formula	symmetry	case	method	remark	result
ZnGePAs	Cc, monoclinic	-	DFT (PBEsol)	-	harmonic average of the effective mass of holes over crystal directions 0.131 mₑ; G_Hill 45.26 GPa; Young's modulus E in the Hill approximation 113.4 GPa; polycrystalline Poisson's ratio ν (Hill average) 0.253; longitudinal wave velocity of the polycrystalline aggregate 5.332 km s⁻¹; polycrystalline shear wave velocity 3.067 km s⁻¹
LiCu3Cl4 (lithium copper chloride)	I-42m, tetragonal	-	WC	-	harmonic average of the effective mass of holes over crystal directions 1.331 mₑ
Cu4C4N4SeS3	R3m, rhombohedral	-	DFT (r2SCAN)	-	harmonic average of the effective mass of holes over crystal directions 0.658 mₑ; E_mix (ref. CuCNS and CuCNSe, both R3m) 1.202 meV/atom
Cs5AgO2Te	P4/mmm	-	DFT (r2SCAN)	doubtful	harmonic average of the effective mass of holes over crystal directions 1.756 mₑ
In5GaP6 (indium gallium phosphide)	C2, monoclinic	-	r2SCAN+D3(BJ)	-	harmonic average of the effective mass of holes over crystal directions 0.186 mₑ
CaMg2P2O8	P-3, trigonal	-	DFT (r2SCAN)	doubtful	harmonic average of the effective mass of holes over crystal directions 4.108 mₑ
Ba4SnF10 (barium tin fluoride)	I4/m, tetragonal	-	vdW-DF-cx	doubtful	harmonic average of the effective mass of holes over crystal directions 5.186 mₑ
Sr3CaAl4O10 (strontium calcium aluminum oxide)	P1, triclinic	-	N12	doubtful	harmonic average of the effective mass of holes over crystal directions 1.415 mₑ
ThZrTiO6 (thorium zirconium titanium oxide)	Cm, monoclinic	-	SG4	-	harmonic average of the effective mass of holes over crystal directions 1.509 mₑ; E_mix (ref. ThTi2O6 and ThZr2O6, both C2/m) 11.65 meV/atom
LuCuO2 (lutetium copper oxide)	R-3m, rhombohedral	-	DFT (r2SCAN)	doubtful	harmonic average of the effective mass of holes over crystal directions 2.267 mₑ
Li3Ba2NbN4 (lithium barium niobium nitride)	C2/c, monoclinic	-	DFT (PBEsol)	-	harmonic average of the effective mass of holes over crystal directions 1.860 mₑ
MgLi2SiSe3S	Cm, monoclinic	-	hybrid DFT (HSE06)	doubtful	harmonic average of the effective mass of holes over crystal directions 1.009 mₑ
TiCl2	R3m	-	DFT (LDA)	doubtful	harmonic average of the effective mass of holes over crystal directions 0.894 mₑ
Zn2SnS4 (zinc tin sulfide)	P-42m, tetragonal	-	DFT (r2SCAN)	-	harmonic average of the effective mass of holes over crystal directions 0.512 mₑ; median energy of optical transitions 6.278 eV
SrNa2SeS	C2/m	-	PBEsol+D3(BJ)	-	harmonic average of the effective mass of holes over crystal directions 0.708 mₑ
Ba2Sr3SnS6	C2	-	DFT (r2SCAN)	doubtful	harmonic average of the effective mass of holes over crystal directions 3.560 mₑ
CsKTeSe	P3m1, trigonal	-	DFT (r2SCAN)	-	harmonic average of the effective mass of holes over crystal directions 1.889 mₑ; G_Hill 6.53 GPa; Young's modulus E in the Hill approximation 16.83 GPa; C11 23.24 GPa; C12 12.60 GPa; C13 8.18 GPa
Ga4Al2As3P3	C2	-	DFT (LDA)	-	harmonic average of the effective mass of holes over crystal directions 0.196 mₑ; E_mix (ref. Ga2AlP3 and Ga2AlAs3, both I-4m2) 3.674 meV/atom
At2Br5Cl	Cm	-	HSE06+D3(BJ)	doubtful: it relaxed to a cell whose proportions differ from the given one's by over 8%	harmonic average of the effective mass of holes over crystal directions 1.237 mₑ; highest Gamma-point phonon wavenumber of the calculated cell 302.4 cm^-1; E_mix (ref. AtCl3 and AtBr3, both Cmc21) -2.260 meV/atom
Nb3TeCl7	P-3m1, trigonal	-	r2SCAN+D3(BJ)	-	harmonic average of the effective mass of holes over crystal directions 2.348 mₑ
Ba2Sr2HfTiS8	Amm2, orthorhombic	-	DFT (r2SCAN)	doubtful	harmonic average of the effective mass of holes over crystal directions 0.903 mₑ
GeSbTe	Pnna, orthorhombic	isolated sheet, 1 layer	rVV10	-	harmonic average of the effective mass of holes over crystal directions 0.618 mₑ
Sc8Te7Se5	Pm	-	DFT (r2SCAN)	doubtful: the gap is so narrow that the bands may be inverted	harmonic average of the effective mass of holes over crystal directions 0.409 mₑ
KNa2VO4 (potassium sodium vanadium oxide)	I-42m, tetragonal	-	DFT (PBEsol)	doubtful	harmonic average of the effective mass of holes over crystal directions 3.538 mₑ
LiCuAlGaSe4	I-4, tetragonal	-	PBEsol+D3	-	harmonic average of the effective mass of holes over crystal directions 0.473 mₑ; G_Hill 21.65 GPa; Young's modulus E in the Hill approximation 57.85 GPa; highest Gamma-point phonon wavenumber of the calculated cell 420.5 cm^-1; E_mix (ref. LiCuAl2Se4 and LiCuGa2Se4, both I-42m) 1.841 meV/atom; polycrystalline Poisson's ratio ν (Hill average) 0.336
MgTe (magnesium telluride)	Cmc21, orthorhombic	-	TASK	-	harmonic average of the effective mass of holes over crystal directions 0.617 mₑ
Sr2Y2Au2SeS5	Pm	-	DFT (PBEsol)	doubtful	harmonic average of the effective mass of holes over crystal directions 0.695 mₑ
Sb3AsN4O4	P1, triclinic	-	hybrid DFT (HSE06)	-	harmonic average of the effective mass of holes over crystal directions 2.332 mₑ
Pb2CdS3 (lead cadmium sulfide)	Imm2, orthorhombic	-	SCAN+rVV10	-	harmonic average of the effective mass of holes over crystal directions 0.532 mₑ
Ag2SnS2Se	Cmc21, orthorhombic	-	DFT (r2SCAN)	doubtful	harmonic average of the effective mass of holes over crystal directions 0.236 mₑ
PbSnTe2 (lead tin telluride)	Amm2, orthorhombic	isolated sheet, 2 layers	rev-vdW-DF2	-	harmonic average of the effective mass of holes over crystal directions 0.113 mₑ
Cs2K2OsO4 (cesium potassium osmium oxide)	C2/m, monoclinic	-	DFT (r2SCAN)	doubtful	harmonic average of the effective mass of holes over crystal directions 5.620 mₑ